DFT results

| Crystal | System | Method | Remark | Result |
|---|---|---|---|---|
| CH$_{3}$CCHCCH$_{2}$(ads) → CH$_{3}$CCHCCH(ads) + H(ads) on IrAl(110) with mixed Al/Ir termination | - | harmonic transition-state theory on RPBE//rev-vdW-DF2 | - | base-10 logarithm of the forward reaction rate constant in s⁻¹ at 200 °C 8.1; base-10 logarithm of the forward reaction rate constant in s⁻¹ at 300 °C 9.0; base-10 logarithm of the forward reaction rate constant in s⁻¹ at 400 °C 9.6; log10 of the reverse rate coefficient in s⁻¹ per surface site at 300 °C, for unit coverages of the reacting species 4.8 |
| *CH$_{3}$C(CH$_{3}$)OH → *CH$_{3}$C(CH$_{2}$)OH + *H over Mo(110) | - | harmonic transition-state theory on rev-vdW-DF2 | this method missed its lab check on barriers | base-10 logarithm of the forward reaction rate constant in s⁻¹ at 200 °C 10.8; base-10 logarithm of the forward reaction rate constant in s⁻¹ at 300 °C 11.2; base-10 logarithm of the forward reaction rate constant in s⁻¹ at 400 °C 11.5; log10 of the reverse rate coefficient in s⁻¹ per surface site at 300 °C, for unit coverages of the reacting species 3.0 |
| CNH$_{2}$* → NH$_{2}$* + C* on Ni/Si-terminated NiSi(111) | - | harmonic transition-state theory on rev-vdW-DF2 | this method missed its lab check on barriers | base-10 logarithm of the forward reaction rate constant in s⁻¹ at 200 °C 5.2; base-10 logarithm of the forward reaction rate constant in s⁻¹ at 300 °C 6.8; base-10 logarithm of the forward reaction rate constant in s⁻¹ at 400 °C 7.8 |
| reaction CH$_{3}$C(CH)(CH$_{3}$)NH$_{2}$* + O* → CH$_{3}$C(C)(CH$_{3}$)NH$_{2}$* + OH* on the Ru(0001) surface | - | harmonic transition-state theory on RPBE//rev-vdW-DF2 | - | log10 of the forward rate constant in s⁻¹ at 200 °C, per site at unit coverages -0.6; log10 of the forward rate constant in s⁻¹ at 300 °C, per site at unit coverages 1.9; log10 of the forward rate constant in s⁻¹ at 400 °C, per site at unit coverages 3.6; log10 of the reverse rate coefficient in s⁻¹ per surface site at 300 °C, for unit coverages of the reacting species 3.0 |
| CH$_{3}$C* dissociation to CH$_{2}$C* and H* on Mo/Si-terminated t-MoSi$_{2}$(110) | - | harmonic transition-state theory on optB88-vdW//rev-vdW-DF2 | the same calculation in rev-vdW-DF2 missed its lab check on barriers | base-10 logarithm of the forward reaction rate constant in s⁻¹ at 200 °C 6.6; base-10 logarithm of the forward reaction rate constant in s⁻¹ at 300 °C 7.5; base-10 logarithm of the forward reaction rate constant in s⁻¹ at 400 °C 8.2; log10 of the reverse rate coefficient in s⁻¹ per surface site at 300 °C, for unit coverages of the reacting species 10.0 |
| the reaction SiClF2* → SiF2* + Cl* on Si-terminated Mo5Si3(110) | - | harmonic transition-state theory on optB88-vdW//rev-vdW-DF2 | the same calculation in rev-vdW-DF2 missed its lab check on barriers | base-10 logarithm of the forward reaction rate constant in s⁻¹ at 200 °C 9.4; base-10 logarithm of the forward reaction rate constant in s⁻¹ at 300 °C 10.0; base-10 logarithm of the forward reaction rate constant in s⁻¹ at 400 °C 10.5; log10 of the reverse rate coefficient in s⁻¹ per surface site at 300 °C, for unit coverages of the reacting species 4.3 |
| splitting of surface-bound MoO(NH$_{2}$)Cl$_{4}$ into surface-bound MoO(NH)Cl$_{4}$ and one hydrogen adatom on the (001) face of beta-Mo$_{2}$N terminated by molybdenum and nitrogen | - | harmonic transition-state theory on rev-vdW-DF2 | this method missed its lab check on barriers | base-10 logarithm of the forward reaction rate constant in s⁻¹ at 200 °C 2.2; base-10 logarithm of the forward reaction rate constant in s⁻¹ at 300 °C 4.1; base-10 logarithm of the forward reaction rate constant in s⁻¹ at 400 °C 5.4; log10 of the reverse rate coefficient in s⁻¹ per surface site at 300 °C, for unit coverages of the reacting species 3.5 |
| the reaction Ir(cod)(Cp)* + H* → Ir(cod)* + CpH* on Ir(211) | cod: 1,5-cyclooctadiene | harmonic transition-state theory on RPBE//rev-vdW-DF2 | the path may rise further; only an estimate, as no saddle converged | log10 of the forward rate constant in s⁻¹ at 200 °C, per site at unit coverages 11.0; log10 of the forward rate constant in s⁻¹ at 300 °C, per site at unit coverages 11.3; log10 of the forward rate constant in s⁻¹ at 400 °C, per site at unit coverages 11.5; log10 of the reverse rate coefficient in s⁻¹ per surface site at 300 °C, for unit coverages of the reacting species -15.8 |
| *SiHCl$_{3}$ → *SiHCl$_{2}$ + *Cl over Rh(111) | - | harmonic transition-state theory on r2SCAN+rVV10//rev-vdW-DF2 | the same calculation in rev-vdW-DF2 missed its lab check on barriers; it probably has a faster way to split; the slab's lower magnetic state isn't used | base-10 logarithm of the forward reaction rate constant in s⁻¹ at 200 °C 9.6; base-10 logarithm of the forward reaction rate constant in s⁻¹ at 300 °C 10.1; base-10 logarithm of the forward reaction rate constant in s⁻¹ at 400 °C 10.4; log10 of the reverse rate coefficient in s⁻¹ per surface site at 300 °C, for unit coverages of the reacting species -6.3; log10 of the reactive sticking probability at 300 °C -0.1 |
| AlBrCl(ads) → AlCl(ads) + Br(ads) on Al$_{3}$Sc(111) with mixed Al/Sc termination | - | harmonic transition-state theory on r2SCAN+rVV10//rev-vdW-DF2 | the same calculation in rev-vdW-DF2 missed its lab check on barriers | base-10 logarithm of the forward reaction rate constant in s⁻¹ at 200 °C 11.3; base-10 logarithm of the forward reaction rate constant in s⁻¹ at 300 °C 11.5; base-10 logarithm of the forward reaction rate constant in s⁻¹ at 400 °C 11.7; log10 of the reverse rate coefficient in s⁻¹ per surface site at 300 °C, for unit coverages of the reacting species 9.4 |
| CH$_{3}$N(ads) → CH$_{3}$(ads) + N(ads) on C54-TiSi$_{2}$(131) (Si/Ti termination, a < b < c) | - | harmonic transition-state theory on r2SCAN+rVV10//rev-vdW-DF2 | the same calculation in rev-vdW-DF2 missed its lab check on barriers | base-10 logarithm of the forward reaction rate constant in s⁻¹ at 200 °C -3.1; base-10 logarithm of the forward reaction rate constant in s⁻¹ at 300 °C -0.2; base-10 logarithm of the forward reaction rate constant in s⁻¹ at 400 °C 1.9; log10 of the reverse rate coefficient in s⁻¹ per surface site at 300 °C, for unit coverages of the reacting species -3.2 |
| the reaction Ni(CH3CH(CH3)NCHCHNC(CH3)CH3)* → Ni* + CH3CH(CH3)NCHCHNC(CH3)CH3* on Al/Ni-terminated NiAl(110) | - | harmonic transition-state theory on optB88-vdW//rev-vdW-DF2 | the same calculation in rev-vdW-DF2 missed its lab check on barriers; an earlier saddle may be higher; the saddle is mainly another motion than the bond's breaking | base-10 logarithm of the forward reaction rate constant in s⁻¹ at 200 °C 4.5; base-10 logarithm of the forward reaction rate constant in s⁻¹ at 300 °C 5.7; base-10 logarithm of the forward reaction rate constant in s⁻¹ at 400 °C 6.6; log10 of the reverse rate coefficient in s⁻¹ per surface site at 300 °C, for unit coverages of the reacting species 9.6 |
| H loss from cyclo[C(CH$_{2}$CH$_{3}$)CH$_{2}$CH$_{2}$CH$_{2}$CH]* to the surface, giving cyclo[C(CH$_{2}$CH$_{3}$)CH$_{2}$CH$_{2}$CHCH]* + H*, on Al/Co-terminated CoAl(110) | - | harmonic transition-state theory on rev-vdW-DF2 | this method missed its lab check on barriers | base-10 logarithm of the forward reaction rate constant in s⁻¹ at 200 °C 11.7; base-10 logarithm of the forward reaction rate constant in s⁻¹ at 300 °C 11.9; base-10 logarithm of the forward reaction rate constant in s⁻¹ at 400 °C 12.0; log10 of the reverse rate coefficient in s⁻¹ per surface site at 300 °C, for unit coverages of the reacting species 6.6; log10 of the reactive sticking probability at 300 °C 0.0 |
| *Al(CH$_{3}$)F$_{2}$ → *Al(CH$_{3}$)F + *F over W(110) | - | harmonic transition-state theory on rev-vdW-DF2 | this method missed its lab check on barriers | base-10 logarithm of the forward reaction rate constant in s⁻¹ at 200 °C 6.6; base-10 logarithm of the forward reaction rate constant in s⁻¹ at 300 °C 7.7; base-10 logarithm of the forward reaction rate constant in s⁻¹ at 400 °C 8.5; log10 of the reverse rate coefficient in s⁻¹ per surface site at 300 °C, for unit coverages of the reacting species 11.3; log10 of the reactive sticking probability at 300 °C 0.0 |
| SiCl$_{3}$N(CH$_{3}$)$_{2}$* → SiCl$_{2}$N(CH$_{3}$)$_{2}$* + Cl* on the Si-terminated TaSi$_{2}$(10$\bar{1}$2) surface | - | harmonic transition-state theory on rev-vdW-DF2 | this method missed its lab check on barriers | base-10 logarithm of the forward reaction rate constant in s⁻¹ at 200 °C 5.6; base-10 logarithm of the forward reaction rate constant in s⁻¹ at 300 °C 6.7; base-10 logarithm of the forward reaction rate constant in s⁻¹ at 400 °C 7.4; log10 of the reverse rate coefficient in s⁻¹ per surface site at 300 °C, for unit coverages of the reacting species -4.6; log10 of the reactive sticking probability at 300 °C -5.1 |
| Hf(NH)Cl$_{4}$* + H* → Hf(NH)Cl$_{3}$* + HCl* step on the (100) surface of HfN with mixed Hf/N termination | - | harmonic transition-state theory on r2SCAN+rVV10//rev-vdW-DF2 | the same calculation in rev-vdW-DF2 missed its lab check on barriers; the program warned about an electronic state; only an estimate, as no saddle converged; a reactant or product has no intact minimum | log10 of the forward rate constant in s⁻¹ at 200 °C, per site at unit coverages -19.9; log10 of the forward rate constant in s⁻¹ at 300 °C, per site at unit coverages -14.0; log10 of the forward rate constant in s⁻¹ at 400 °C, per site at unit coverages -9.9 |
| CH$_{3}$C* → CH$_{2}$C* + H* on the Al-terminated Al$_{3}$Ta(110) surface | - | harmonic transition-state theory on optB88-vdW//rev-vdW-DF2 | the same calculation in rev-vdW-DF2 missed its lab check on barriers | base-10 logarithm of the forward reaction rate constant in s⁻¹ at 200 °C 1.2; base-10 logarithm of the forward reaction rate constant in s⁻¹ at 300 °C 3.2; base-10 logarithm of the forward reaction rate constant in s⁻¹ at 400 °C 4.6; log10 of the reverse rate coefficient in s⁻¹ per surface site at 300 °C, for unit coverages of the reacting species 7.0 |
| the reaction Me-amd* + H2O2* → HMe-amd* + OOH* on Cu(111) | HMe-amd: N,N'-dimethylacetamidine, Me-amd: N,N'-dimethylacetamidinate | harmonic transition-state theory on optB88-vdW//rev-vdW-DF2 | the same calculation in rev-vdW-DF2 missed its lab check on barriers; a lower minimum lies just before the saddle | log10 of the forward rate constant in s⁻¹ at 200 °C, per site at unit coverages 12.1; log10 of the forward rate constant in s⁻¹ at 300 °C, per site at unit coverages 11.8; log10 of the forward rate constant in s⁻¹ at 400 °C, per site at unit coverages 11.6 |
| reaction ZrCp2* + H* → Zr(Cp)* + CpH* on Si-terminated ZrSi2(021) (axes c < a < b) | - | harmonic transition-state theory on rev-vdW-DF2 | this method missed its lab check on barriers; the path may rise further; only an estimate, as no saddle converged | log10 of the forward rate constant in s⁻¹ at 200 °C, per site at unit coverages -5.3; log10 of the forward rate constant in s⁻¹ at 300 °C, per site at unit coverages -1.9; log10 of the forward rate constant in s⁻¹ at 400 °C, per site at unit coverages 0.5; log10 of the reverse rate coefficient in s⁻¹ per surface site at 300 °C, for unit coverages of the reacting species -2.6 |
| TiHF$_{3}$* ⟶ TiF$_{3}$* + H* at the Al-terminated (110) facet of γ-phase TiAl | - | harmonic transition-state theory on r2SCAN+rVV10//rev-vdW-DF2 | the same calculation in rev-vdW-DF2 missed its lab check on barriers; the saddle is mainly another motion than the bond's breaking; the slab's lower magnetic state isn't used | base-10 logarithm of the forward reaction rate constant in s⁻¹ at 200 °C 7.3; base-10 logarithm of the forward reaction rate constant in s⁻¹ at 300 °C 8.4; base-10 logarithm of the forward reaction rate constant in s⁻¹ at 400 °C 9.1 |
| the reaction AlH2(hfac)* → AlH(hfac)* + H* on Al-terminated θ-CuAl2(001) | hfac: hexafluoroacetylacetonate | harmonic transition-state theory on optB88-vdW//rev-vdW-DF2 | the same calculation in rev-vdW-DF2 missed its lab check on barriers | base-10 logarithm of the forward reaction rate constant in s⁻¹ at 200 °C 6.7; base-10 logarithm of the forward reaction rate constant in s⁻¹ at 300 °C 7.8; base-10 logarithm of the forward reaction rate constant in s⁻¹ at 400 °C 8.7; log10 of the reverse rate coefficient in s⁻¹ per surface site at 300 °C, for unit coverages of the reacting species 7.4; log10 of the reactive sticking probability at 300 °C 0.0 |
| step in which adsorbed NiCl$_{2}$ and adsorbed SiCl$_{3}$ react to give adsorbed NiCl and adsorbed SiCl$_{4}$ on Si-terminated NiSi$_{2}$(111) | - | harmonic transition-state theory on optB88-vdW//rev-vdW-DF2 | the same calculation in rev-vdW-DF2 missed its lab check on barriers; a lower minimum lies just before the saddle; only an estimate, as no saddle converged; further bonds break past the saddle | log10 of the forward rate constant in s⁻¹ at 200 °C, per site at unit coverages 4.3; log10 of the forward rate constant in s⁻¹ at 300 °C, per site at unit coverages 5.6; log10 of the forward rate constant in s⁻¹ at 400 °C, per site at unit coverages 6.4 |